harmonic transition-state theory on rev-vdW-DF2 gives the reaction Ru(cymene)(chd)* → Ru(chd)* + cymene* on Ru(0001) precovered with 10.1 H per nm² (1.59 nm² cell, chd: 1,3-cyclohexadiene, cymene: p-cymene) (remark: this method missed its lab check on clean surfaces' barriers; the search may have missed a lower arrangement of the layer; the path may rise further; only an estimate, as no saddle converged; may be too fast, as any rise to the separated fragments isn't counted) a log10 of the forward rate constant in s⁻¹ (200 °C) of 3.3, a log10 of the forward rate constant in s⁻¹ (300 °C) of 5.0 and a log10 of the forward rate constant in s⁻¹ (400 °C) of 6.2.

harmonic transition-state theory on RPBE//rev-vdW-DF2 predicts that acac(ads) + CH3CH2OH(ads) → Hacac(ads) + CH3CH2O(ads) on Mo(110) (Hacac: acetylacetone (enol), acac: acetylacetonate) (remark: a lower minimum lies just before the saddle) has a log10 of the forward rate constant in s⁻¹ (200 °C, per site at unit coverages) of 9.1, a log10 of the forward rate constant in s⁻¹ (300 °C, per site at unit coverages) of 9.6 and a log10 of the forward rate constant in s⁻¹ (400 °C, per site at unit coverages) of 10.0.